Calculated properties

Q: What does ωB97X-D3(BJ) give for the reactant complex of the gas-phase abstraction Ru(acac)3 + CH3 → Ru(CH3C(O)CHC(CH2)O)(acac)2 + CH4 (triplet; acac: acetylacetonate)?
A: The C–H distance (bond broken in the reaction) is 1.10 Å, the MBO(C–H) for the bond broken during the reaction is 0.95, the distance between the C and H atoms that become bonded in the reaction is 2.97 Å and the C–H Mayer BO (bond made in the reaction) is 0.02.

Q: What does ωB97X-D3(BJ) give for the gas-phase abstraction Rh(EtCp)(cod) + CH3 → Rh(cyclo[C(CH2CH2)CHCHCHCH])(cod) + CH4 (cod: 1,5-cyclooctadiene)?
A: The C–H internuclear separation for the new bond in the second-listed product is 1.10 Å, the C–H Mayer bond order in the second product (new bond) is 1.00 and the Hirshfeld charge on C in the second product is -0.17 e.

Q: What does ωB97X-D3(BJ) give for the gas-phase abstraction Ru(C6H6)(chd) + F → Ru(cyclo[CH2CHCHCHCHCH])(C6H6) + HF (chd: 1,3-cyclohexadiene)?
A: The length of the reacting C–H bond in the first reactant is 1.10 Å, the Mayer bond order of the reacting C-H bond in the first reactant is 0.94, the Hirshfeld charge of Ru in the first reactant is 0.32 e and the Hirshfeld (stockholder) charge on the carbon atom at the site of reaction in the first reactant is -0.08 e.

Q: What does ωB97X-D3(BJ) give for the transition state of the gas-phase abstraction Rh(MeCp)(chd) + NH2 → Rh(cyclo[C(CH2)CHCHCHCH])(chd) + NH3 (doublet path; chd: 1,3-cyclohexadiene)?
A: The C-H distance (breaking bond) is 1.27 Å, the MBO(C–H) for the breaking bond is 0.63, the length of the forming N–H bond is 1.34 Å and the MBO(N···H) for the bond being formed is 0.44.